{"compound": "indium monoarsenide (InAs)", "system": "B interstitial, charge state +1", "method": "r2SCAN meta-GGA", "remark": "the host's gap nearly or wholly closes in this functional", "on-site force constant of B along the softest direction [eV/Å²]": 1.7, "intermediate principal value of the onsite force-constant tensor Φii of the boron atom [eV/Å²]": 1.7, "largest eigenvalue of the on-site force-constant matrix of B [eV/Å²]": 33.9}